According to DFT-r2SCAN, Ca2Ag6AlGa3 (No. 187) has a B0 of 76 GPa.

According to DFT-PBEsol, HgPb2ICl3 (No. 8) has a B0 of 10 GPa.

At the DFT (LDA) level, InAl4N2P3 (No. 160) shows a B0 of 106 GPa.

At the SevenNet-l3i5 (machine-learned potential) level, Zn2BiS (No. 166) shows a B0 of 54 GPa.

According to SevenNet-0 (machine-learned potential), AgInGe2O6 (No. 146) has a B0 of 126 GPa.

According to SevenNet-0 (machine-learned potential), Mn7Ir (No. 139) has a B0 of 436 GPa.

At the MACE-MPA-0 (machine-learned potential) level, Ba2AuO2Br (No. 166) shows a B0 of 36 GPa.

According to HSE12s, ZrPt2Zn (No. 123) has a B0 of 186 GPa.

According to MACE-MPA-0+D3(BJ) (machine-learned potential), Al4S4BrClI2 (No. 1) has a B0 of 12 GPa.

According to rigid-ion Morse (force field), ZrSi2O6 (No. 162) has a B0 of 283 GPa.

According to PET-OMat-S (machine-learned potential), MgNa2SnS4 (No. 82) has a B0 of 29 GPa.

At the DFT-r2SCAN level, Mn3Pb (No. 99) shows a B0 of 58 GPa.

At the PET-OMat-S (machine-learned potential) level, Zr4N (Pm-3m) shows a B0 of 129 GPa.

At the DFT-PBEsol level, Cs2K2OI2 (I4/mmm) shows a B0 of 12 GPa.

At the SevenNet-0 (machine-learned potential) level, Li2Ga2SSe3 (No. 5) shows a B0 of 33 GPa.

According to DFT-PBEsol, Cs2FCl (No. 166) has a B0 of 19 GPa.

According to DFT-PBEsol, Al2C3N6 (R-3c) has a B0 of 106 GPa.

According to DFT-PBEsol, TiV2Ru (No. 216) has a B0 of 214 GPa.

At the DFT-PBEsol level, BaAuGaSn2 (I4mm) shows a B0 of 61 GPa.

According to PET-OMat-S (machine-learned potential), Sr2AuSb (No. 123) has a B0 of 36 GPa.

At the HSEsol level, MgCdPt2In2 (No. 115) shows a B0 of 101 GPa.

At the DFT-HSE06 level, ZrAgPdAu (No. 47) shows a B0 of 131 GPa.

At the DFT-r2SCAN level, Zr2Co2Sn (No. 65) shows a B0 of 130 GPa.

According to DFT-PBEsol, ZrAlC2 (No. 123) has a B0 of 199 GPa.